DFT results

In3TeSeS [Cm], sheet, 1 layer by PBE+D3(BJ) → computed minimum direct band gap 1.501 eV